When Zn<sub>3</sub>MgS<sub>2</sub>Se<sub>2</sub> (space group #156) is calculated with PET-OMat-S (machine-learned potential), the volume per atom is 23 Å3/atom. When Al<sub>2</sub>GaIn<sub>3</sub>N<sub>6</sub> (space group #8) is calculated with DFT-r2SCAN, the conduction-band effective mass is 0.16 mₑ.